First-principles data

compound & system & method & remark & net GPC (Ru, 200 °C) [atoms/nm²] & net GPC (Ru, 300 °C) [atoms/nm²] \\
\hline
ruthenium thermal ALD on Ru(0001), metal precursor Ru(C5H5)2, co-reactant HCOOH & doses: 10 Pa for 2 s then 100 Pa for 10 s, with 5 s purges & a mean-field microkinetic model on r2SCAN+rVV10//rev-vdW-DF2 (worse than guessing on published processes) & this model missed its lab check; the model has no sink for the precursor's carbon, so any that stays limits growth; no growth of Ru, with solid C favoured; that may be false, as this functional puts deposition too far uphill & 0.00 & 0.00 \\